{"compound": "rhombohedral perovskite LAO", "system": "Mn-on-Al substitution (Mn_Al), lowest-energy structure taken separately for each charge", "method": "r2SCAN meta-GGA", "remark": "rough, as the host's stress is far from linear; not checked against measurements", "relaxation volume for q = +1, E_F at the VBM [Å^3]": 1.1, "charge-state +1 relaxation volume, Fermi level pinned to the conduction band edge [Å^3]": 0.1}
{"compound": "N on O's site in amorphous In-Ga oxide (In:Ga = 1:5)", "system": "Fermi level at the conduction band minimum, against ½N2 and ½O2", "method": "DD-PBE0", "remark": "a learned potential made the glass; not checked against measurements, and a related check on crystals missed; a single hole may be bound too weakly", "site-to-site standard deviation of the formation energy in charge state 0 [eV]": 0.22}
{"compound": "bare WC(0001), ending in W", "system": "ordered monolayer of the thiol C10H5F17S (R-SH → RS* + ½ H2, R = 1H,1H,2H,2H-perfluorodecyl), 1-molecule cell, 2.73 molecules/nm²", "method": "rev-vdW-DF2", "remark": "not checked against measurements", "per-molecule reaction energy ΔE_r (from the uncoated surface and gaseous reactant, ΔE_r < 0 favorable) [eV]": -3.24, "energy change per unit area on reaction of the gas with the uncoated surface (negative if energy is released) [eV/nm²]": -8.9, "work function of the unfunctionalized surface [eV]": 5.11}
{"compound": "clean AlN(10-10)", "system": "C atom (in C2H6N; bonded to 3 H and N; C-N 1.46 Å) of the adsorbed product of the step Ti(NMe2)4 → Ti(NMe2)3* + NMe2*, at a coverage of 1.08/nm²", "method": "r2SCAN ΔSCF on r2SCAN+rVV10 geometries", "remark": "its lab check passed, but had no case like this; the product may have lower forms", "C 1s core ionization energy (relative to the vacuum level of the surface with no adsorbate, calibrated using one experimental peak) [eV]": 289.93}
{"compound": "InAlP2 (P-4m2) with C on 6.25% of the Al sites (6.8×10²⁰ cm⁻³)", "system": "ordered alloy, periodic array of neutral dopants, at the undoped r2SCAN lattice, site symmetry m, no spin-orbit coupling", "method": "TASK on r2SCAN geometries", "remark": "not checked against measurements; another form is close in energy, and other methods may prefer it; other states lie between the host-like edges; the band edge that is followed isn't the host's outermost in this method", "calculated doping-induced band gap change between the host-like band edges [eV]": 0.012}
{"compound": "indium arsenide", "system": "vanadium-on-In substitution, neutral defect with 2 unpaired electrons", "method": "HSE06 hybrid DFT", "isotropic on-site force constant of V [eV/Å²]": 10.0}
{"compound": "the reaction CH3OH* → CH3* + OH* on Ru(0001) precovered with 1.3 dmbd per nm²", "system": "1.59 nm² cell, dmbd: 2,3-dimethylbutadiene", "method": "r2SCAN+rVV10//rev-vdW-DF2", "remark": "the same calculation in rev-vdW-DF2 missed its lab check on clean surfaces' barriers; only an estimate, as no saddle converged", "activation energy from the adsorbed reactant [eV]": 1.23, "E_a,rev (from separately adsorbed products) [eV]": 2.21, "E_a,app (from the gas-phase reactant) [eV]": 0.45}
{"compound": "silicon", "system": "B in an interstitial position (B_i), charge state -1, free-carrier scattering neglected", "method": "HSE06 (partly with r2SCAN force constants) + T-matrix and Boltzmann transport", "remark": "the same calculation in r2SCAN missed its lab check on dopants that give free carriers; rough, as its electronic state depends on the k-points", "defect concentration for a 10% reduction in lattice thermal conductivity at 300 K [cm⁻³]": 5e+18, "defect concentration for a 50% reduction in lattice thermal conductivity at 300 K [cm⁻³]": 7.8e+19}
{"compound": "amorphous InGaZnO4 (cooled at 270 K/ps)", "system": "In atom (neighbours O at 2.00, 2.05 and 2.23 Å; nearest metal In at 3.07 Å; 2.52 Å from the defect) with the most spin in its sphere at an O vacancy holding one H (charge 0; as H on metal; the missing O was bonded to 1 In and 3 Zn; nearest metals Zn at 1.9 Å, Zn at 2.1 Å, Zn at 2.3 Å, In at 2.5 Å and Ga at 3.7 Å)", "method": "LAK on r2SCAN geometries", "remark": "not checked against measurements; a learned potential made the glass; the structure isn't a minimum in HSE06; the isotropic part lacks core polarization; this form is never the stable one in HSE06", "isotropic hyperfine constant A_iso of ¹¹⁵In [MHz]": 5618, "smallest-magnitude principal value of the ¹¹⁵In hyperfine tensor [MHz]": 5505, "principal value of A(¹¹⁵In) with the second-largest magnitude [MHz]": 5511, "¹¹⁵In A-tensor principal value (largest by absolute value) [MHz]": 5838}
{"compound": "Si-C scission of SiF3-CH2Cl by OH⁻ in water, modelling a low-k film before or after plasma exposure", "system": "with 3 extra explicit water molecules and 1 M etchant, via an associative route", "method": "PBE0-D3(BJ)/SMD//B3LYP-D4", "remark": "this method missed its lab check", "free energy of the pre-reaction complex with respect to the isolated reactants at 25 °C [kJ/mol]": 33.7, "free energy of intermediate 1 (adduct) at 25 °C with respect to the separated reactants [kJ/mol]": -61.5, "Gibbs energy of the Si–O bond-forming transition state (TS2) at 25 °C measured from the reactants at infinite separation [kJ/mol]": -25.6, "ΔG(separated reactants → adduct Int2) at 25 °C [kJ/mol]": -29.0, "Gibbs energy of the third transition state relative to the separated reactants (Si-C breaking and H transfer, 25 °C) [kJ/mol]": 62.3, "free energy of the product complex with respect to the isolated reactants at 25 °C [kJ/mol]": -158.3}
{"compound": "Ge(100)-2×1 with each dimer capped by one OH and one H and all OH aligned along one side of the row", "system": "etch step (*Ge)2(*GeH)Ge(OH) + HBr(g) → (*Ge)2(*GeH)GeBr + H2O(g) (HBr replacing OH), reacting Ge with initial Ge–O 1.80 Å and Ge–Ge 2.44, 2.45, 2.52 Å, 1.80 Å bond cleaved, 1.28 nm² supercell", "method": "rev-vdW-DF2//r2SCAN+rVV10", "remark": "not checked against measurements", "reaction energy ΔE_r (free reactants → free products) [eV]": -0.84, "energy of the adsorbed products relative to the separated reactants [eV]": -1.41, "desorption energy E_des of the volatile product [eV]": 0.57}
{"compound": "aq. H2O2 oxidation of Zn(OH)(H2O)2-SeH (Zn-Se bond, ZnSe cluster model)", "system": "3 additional explicit water molecules, 1 M etchant, stepwise oxidation", "method": "r2SCAN-D4/SMD//B3LYP-D4", "remark": "this method missed its lab check; includes the metal's uptake of water; the metal may hold too few waters", "free energy of the pre-reaction complex with respect to the isolated reactants at 25 °C [kJ/mol]": -19.3, "relative Gibbs energy of TS1 (Zn-O formation, 25 °C, separated reactants taken as zero) [kJ/mol]": 19.4, "Gibbs free energy change from the separated reactants to the bond-intact intermediate bearing a new non-water ligand on the metal center at 25 °C [kJ/mol]": -17.3, "relative Gibbs energy of TS2 at 25 °C (forming Se–O, breaking Zn–Se and O–O, transferring H, separated reactants = 0) [kJ/mol]": 44.2, "free energy of the product complex with respect to the isolated reactants at 25 °C [kJ/mol]": -172.4}
{"compound": "amorphous Ga-Zn oxide (Ga:Zn = 1:2)", "system": "Ga atom (with a share of the trapped electrons; neighbours O at 1.88, 1.88 and 1.96 Å; nearest metal Zn at 2.37 Å; 1.71 Å from the defect) at an O vacancy (charge 0; the missing O was bonded to 1 Ga and 3 Zn; nearest metals Zn at 1.4 Å, Ga at 1.7 Å, Zn at 2.5 Å, Zn at 2.7 Å and Zn at 2.8 Å)", "method": "HSE06 ΔSCF on r2SCAN geometries", "remark": "not checked against measurements; a learned potential made the glass", "gallium 2p core-level binding energy minus its mean value in the film without defects [eV]": -0.62}
{"compound": "La,W co-doped antipolar orthorhombic Pbca ZrO2 with 12.5% La and 6.25% W on the cation sites", "system": "relaxed lattice parameters and positions (zero stress), one Zr26La4W2O64 SQS, no configurational averaging", "method": "r2SCAN meta-GGA", "remark": "not checked against measurements", "ΔE vs. Pca2_1 [meV per formula unit]": 5.9}
{"compound": "HfN", "space_group": "Fm-3m", "system": "Fe migration by the vacancy mechanism, on N's site, paired with a vacancy of N, rich limits set by the pure elements or spontaneous vacancies, ignoring other compounds", "method": "optB86b-vdW on r2SCAN geometries", "remark": "the same calculation in r2SCAN missed its lab check; diffusion in real samples may be far faster", "Q with thermal equilibrium vacancies (Hf-rich limit) [eV]": 2.66, "Q with thermal equilibrium vacancies (N-rich limit) [eV]": 4.32}
{"compound": "isolated Ag adatom at the B-type step (triangular microfacet) on Hf(0001)", "method": "DFT (PBEsol)", "remark": "the same calculation in r2SCAN+rVV10 missed its lab check on barriers", "diffusion barrier for hops on the terrace above the step [eV]": 0.103, "hop barrier for an adatom attached at the step's foot, moving along the step [eV]": 0.291, "descent saddle-point energy for the hop mechanism, relative to the upper-edge adsorption site [eV]": 0.702, "Ehrlich–Schwoebel barrier for hopping (step-descent saddle energy minus terrace saddle energy) [eV]": 0.674, "E_a for step descent by exchange (initial state at the upper step edge) [eV]": 0.675, "E_ES (exchange), descent saddle relative to terrace saddle [eV]": 0.648}
{"compound": "CF2 adsorption on GaAs(110) bearing Ga–OH and As–H terminations, one per top atom", "system": "coverage 0.74 per nm², reacted: CHOF2 (with OH from the surface, on Ga)", "method": "r2SCAN+rVV10", "remark": "not checked against measurements; the surface is metastable, as it has a lower form; other products may be lower", "ΔE_ads, reactive, from the gas phase (exothermic < 0) [eV]": -2.42}
{"compound": "TiSi2", "space_group": "Cmcm", "system": "Ta migration by the interstitial mechanism, axes a < c < b", "method": "r2SCAN meta-GGA", "Bader charge of Ta in the lowest-energy configuration [e]": 1.00, "m_Ta, lowest-energy state [μ_B]": 0, "defect-induced volume change upon relaxation, lowest-energy state [Å^3]": 32.5, "nearest tantalum-silicon separation in the lowest-energy state [Å]": 2.57, "nearest tantalum-titanium separation in the lowest-energy state [Å]": 2.82}
{"compound": "zinc-blende SiGe", "system": "Ag-on-Si substitution (Ag_Si), an ordered alloy, charge 0, spin 1/2, about Cs symmetry, nucleus: Ge with 3 Si at 2.38 to 2.40 Å and 1 Ag at 2.54 Å, with the most spin, mean of 2 alike", "method": "HSE06 hybrid DFT", "remark": "not the lowest state that a search found; not HSE06's ground state; may be spin-contaminated; sensitive to the k-mesh; rough, as it's sensitive to the k-mesh; the isotropic part lacks core polarization", "germanium-73 hyperfine tensor eigenvalue closest to zero [MHz]": -31.2, "⁷³Ge hyperfine principal value A_2 (ordered by magnitude) [MHz]": -32.1, "principal component of A(⁷³Ge) with the largest absolute value [MHz]": -72.9}
{"compound": "[WO2(C2H2O3)(OH)]- (solvent: water)", "system": "distorted square pyramidal, singlet, ligand bound by 1 alcohol O and 1 carboxyl O; ligand, in any protonation state: glycolate", "method": "B3LYP-D4/C-PCM with no outer waters", "max. harmonic vib. freq. [cm^-1]": 3789}
{"compound": "amorphous In-Zn-O with In:Zn = 1:3", "system": "Zn atom (with a share of the trapped electrons; neighbours O at 1.98, 2.06 and 2.15 Å; nearest metal Zn at 2.44 Å; 1.75 Å from the defect) at an O vacancy with one H 3.7 Å away (charge -1; as H on metal; the missing O was bonded to 4 Zn; the metals nearest to the vacant site are Zn at 1.3 Å, Zn at 1.7 Å, Zn at 1.7 Å, Zn at 2.8 Å and In at 3.3 Å)", "method": "r2SCAN meta-GGA", "remark": "not checked against measurements; a learned potential made the glass; it may ionize in a larger cell; metals trap two of the electrons, and in HSE06 such forms are almost never as stable as charge +1; includes a lasting rearrangement of the glass; without the cell's charged background, about 0.2 eV higher per unit of positive charge; with the core hole its sign may differ", "initial-state Zn 1s core-level binding energy shift relative to the Zn average in the defect-free film [eV]": 0.51, "initial-state contribution to the Zn 1s binding energy shift, referenced to the same atom with no defect present [eV]": 0.42}
{"compound": "interstitial hydrogen in amorphous indium silicon oxide (In:Si = 14:1)", "system": "averaged over samples, E_F at the CBM, relative to ½H2", "method": "DD-PBE0", "remark": "a learned potential made the glass; the activation energy is too high, to judge by measurements on In-Ga-Zn oxides", "ΔE_f(min) + ΔE_m(long-range) for charge state +1 [eV]": 0.06}
{"compound": "gas-phase abstraction reaction of RhH(CO)4 with CF3 to give Rh(CO)4 and CHF3", "method": "transition-state theory with Eckart tunneling on PW6B95-D3(BJ)//ωB97X-D3(BJ)", "remark": "not checked against measurements; overstated, as the saddle lies below the reactants", "log10 of the bimolecular rate constant in cm³/(molecule·s) at 100 °C (high-pressure limit)": -13.5, "log10 of the bimolecular rate constant in cm³/(molecule·s) at 200 °C (high-pressure limit)": -13.7, "log10 of the bimolecular rate constant in cm³/(molecule·s) at 300 °C (high-pressure limit)": -13.7, "log10 of the bimolecular rate constant in cm³/(molecule·s) at 400 °C (high-pressure limit)": -13.8}
{"compound": "rupture of the boron–oxygen bond of B(OH)2–OSi(OH)3, a molecular model of borosilicate glass, through H3O⁺-mediated acid hydrolysis in water", "system": "with 4 extra explicit water molecules and 1 M etchant, via an associative route", "method": "ωB97M-V/SMD//B3LYP-D4", "remark": "this method missed its lab check; probably too high, as the hydronium must stay beside the bond", "free energy of the pre-reaction complex with respect to the isolated reactants at 25 °C [kJ/mol]": 28.4, "relative Gibbs energy of TS1 (B-O formation, 25 °C, separated reactants taken as zero) [kJ/mol]": 56.9, "free energy of intermediate 1 (adduct) at 25 °C with respect to the separated reactants [kJ/mol]": 45.3, "ΔG(separated reactants → adduct Int2) at 25 °C [kJ/mol]": 61.8, "free energy of the third transition state (B-O bond breaking with hydrogen transfer) with respect to the isolated reactants at 25 °C [kJ/mol]": 63.4, "free energy of the product complex with respect to the isolated reactants at 25 °C [kJ/mol]": 30.9}